| Crystal | Symmetry | Theory | Result |
|---|---|---|---|
| CsAcPdO3 | No. 12 | r2SCAN meta-GGA | energy above hull 0.0 meV/atom; cohesive energy 4.93 eV/atom; density 7.53 g/cm³; formation energy with spin-orbit coupling -2.125 eV/atom |
| Sr2Ge3O8 | P21/c | r2SCAN meta-GGA | bulk modulus 56 GPa |